1. Sr2MgBr6 [P21/c]: r²SCAN density 4.13 g/cm³, energy above competing phases 3 meV/atom, cohesive energy 3.66 eV/atom
2. LaCCl [C2/m]: r2SCAN+rVV10 density 4.47 g/cm³, energy above competing phases 33 meV/atom, cohesive energy 5.96 eV/atom, states at Fermi level 0.35 per eV per atom
3. CaGe [Cmcm]: r²SCAN density 3.80 g/cm³, cohesive energy 3.74 eV/atom, states at Fermi level 0.338 per eV per atom
4. cubic diamond (C): r²SCAN density 3.54 g/cm³, energy above competing phases 113 meV/atom, cohesive energy 7.50 eV/atom; vs experiment: density = 3.5 g/cm³ (diamond, 300 K), cohesive energy = 711 kJ/mol (diamond, 0 K)
5. Na2CaGeO4 [P-421c], no spin: r²SCAN density 3.69 g/cm³, cohesive energy 4.62 eV/atom
6. ThSnBr6 [R-3]: r2SCAN+rVV10 density 4.93 g/cm³, cohesive energy 3.83 eV/atom
7. CsVB2O6 [Pmn21]: r²SCAN density 3.46 g/cm³, energy above competing phases 34 meV/atom, cohesive energy 6.02 eV/atom
8. BaPt2Al2 [I4/mmm]: r²SCAN density 8.90 g/cm³, cohesive energy 5.11 eV/atom, states at Fermi level 0.41 per eV per atom
9. Mn3Al5 [I4/mmm]: r²SCAN density 4.42 g/cm³, cohesive energy 3.74 eV/atom, states at Fermi level 0.285 per eV per atom
10. CrW3O12 [P1], nonmagnetic calculation: r2SCAN+rVV10 density 6.74 g/cm³, cohesive energy 6.06 eV/atom
11. La2GeI2 [R-3m]: vdW-DF3-opt2 density 5.47 g/cm³, energy above competing phases -8 meV/atom
12. AuMo6S8 [R-3]: r²SCAN density 6.21 g/cm³, energy above competing phases 52 meV/atom, cohesive energy 4.79 eV/atom, states at Fermi level 0.56 per eV per atom